CO* → C* + O* on C-precovered Mo(110) (8.9 C atoms/nm²), slab area 1.12 × 10⁻¹⁴ cm² per cell by RPBE//rev-vdW-DF2 (remark: the layer has a lower arrangement that the search missed; the surface itself rearranges; the layer rearranges into a higher form than its reference, and a lower one may exist; may include a further rebuilding of the surface; any barrier to entering the layer is left out) => energy of the activated complex relative to the reactant in the gas phase -0.91 eV
the reaction RuCp2* → Ru(Cp)* + (Cp)* on Ru(0001) precovered with 10.1 O per nm², 1.59 nm² cell by r2SCAN+rVV10//rev-vdW-DF2 (remark: the same calculation in rev-vdW-DF2 missed its lab check on clean surfaces' barriers; DFT didn't follow the whole path) => energy of the activated complex relative to the reactant in the gas phase 0.86 eV